{"compound": "CuMg2As2O8", "space_group": "P-1, triclinic", "method": "r2SCAN meta-GGA", "minimum optical phonon frequency ω_min at the Γ point (imaginary modes negative) [cm-1]": 117.5}
{"compound": "GeSn4C", "space_group": "Cm", "method": "DFT (PBEsol)", "minimum optical phonon frequency ω_min at the Γ point (imaginary modes negative) [cm-1]": 30.19}
{"compound": "Pb2SnNbO6", "space_group": "R3m, rhombohedral", "method": "HSE06 hybrid DFT", "minimum optical phonon frequency ω_min at the Γ point (imaginary modes negative) [cm-1]": -56.16}
{"compound": "CoInSi", "space_group": "P21/m, monoclinic", "system": "+2% isotropic strain within the (010) plane", "method": "DFT (PBEsol)", "minimum optical phonon frequency ω_min at the Γ point (imaginary modes negative) [cm-1]": 103.9}